DFT results

r2SCAN run on Sr2IrInC in P4/mmm finished: carbon 2p occupation number per atom = 3.5, occupied C 2p band centre relative to EF = -3.20 eV
r2SCAN run on BiMg2VO6 in Pnma finished: mean Bader charge on bismuth atoms = 1.90 e, mean Bader charge on magnesium atoms = 1.76 e, mean Bader charge on vanadium atoms = 2.27 e, mean Bader charge on oxygen atoms = -1.28 e
r²SCAN shifted to the HSE06 gap run on Sm2Ta2O7Cl2 in C2/m finished: n (λ = 589 nm, E at 40° to c) = 2.10, refractive index at 589 nm in a direction 16° from the a axis = 2.11, refractive index for 589 nm light polarised parallel to the b-axis = 2.13
r2SCAN run on TaV2W2 in R-3m finished: ħω_p (intraband, unscreened) = 5.47 eV, lowest principal unscreened plasma frequency = 5.37 eV, first (lowest) plasmon energy = 10.79 eV, negative of the ratio of the real to the imaginary part of the permittivity at 633 nm = 0.04, solar absorptance of an opaque sample = 36 %, luminous transmittance of a 10 nm thick film = 18 %
r²SCAN+rVV10 run on Li2Ba2SbAs in P-6m2 finished: conduction-band effective mass = 0.42 m_e
r²SCAN+rVV10 run on Ag4Br2Cl2F in C2/m finished: modulus of the chlorine nuclear quadrupole coupling e²Qq/h = 9.62 MHz, position of the highest-frequency peak in the chlorine NQR spectrum = 5.49 MHz, EFG tensor eigenvalue Vzz for F = 3.04 ×10²¹ V/m², electric field gradient asymmetry η at the fluorine nucleus = 0.72
r²SCAN+rVV10 run on NaBaNpCl6 in P-31c finished: NN Np–Cl separation = 2.75 Å, NN Na–Cl separation = 2.76 Å, NN Ba–Cl separation = 3.07 Å
r2SCAN run on ZrTi2GaC in P4/mmm finished: resistivity × MFP, worst axis = 21.2 ×10⁻¹⁶ Ω m², spin polarisation of the current = -46 %
r2SCAN run on Li2PuSbS4 in P2/m finished: E_above_hull = 40 meV atom⁻¹, cohesive energy (E_coh) = 3.91 eV/atom, density = 5.01 g cm⁻³, energy of formation including the spin-orbit interaction = -1.302 eV/atom
r²SCAN+rVV10 run on C22H16CoN14S2 in P-1 finished: valence band effective density of states Nv at 300 K = 5.2e+20 per cm³, energy offset ΔE to the next same-spin valence band = 0.12 eV, energy separation between the spin-up and spin-down valence-band maxima = 0.62 eV
r2SCAN run on LaNbPO in P4/nmm finished: absorption cross section per unit volume of a small sphere in water from 400 to 700 nm = 13 μm²/μm³, absorption cross section per unit volume of a small sphere in water from 700 to 1350 nm = 5.9 μm²/μm³
r²SCAN+U run on Cs2Ba2NpO6 in C2/m finished: mean Cs Bader volume = 35.7 Å^3, mean Ba Bader volume = 25.6 Å^3, mean Np Bader volume = 14.3 Å^3, mean O Bader volume = 17.4 Å^3
HSE06 run on RbTlAgF3 in P2_1/m finished: calculated energy band gap = 2.27 eV
r²SCAN+rVV10 run on C14H16ClNO2 in P21 finished: nitrogen 2p occupation number per atom = 3.4, occupied N 2p band center relative to the valence band maximum = -4.39 eV, chlorine 3p occupation number per atom = 5.1, occupied Cl 3p band center relative to the valence band maximum = -2.76 eV
r2SCAN run on ZrRhPdCu in F-43m finished: zirconium 4d occupation number per atom = 2.9, occupied Zr 4d band centre relative to EF = -3.33 eV, rhodium 4d occupation number per atom = 8.4, occupied Rh 4d band centre relative to EF = -2.83 eV, palladium 4d occupation number per atom = 9.2, occupied Pd 4d band centre relative to EF = -4.07 eV
r2SCAN run on Y2Ag3AuAl4 in P-4m2 finished: ωp = 5.53 eV, rms band velocity at the Fermi level = 7.17 ×10⁵ m/s, interconnect figure of merit ρλ = 12.1 ×10⁻¹⁶ Ω m², min. plasma freq. = 4.99 eV, ωp,max = 5.78 eV, ρλ product along the best axis = 10.9 ×10⁻¹⁶ Ω m²